CrAs2 [C2/m]; HSE06 hybrid DFT; volume: 14.6 Å³ per atom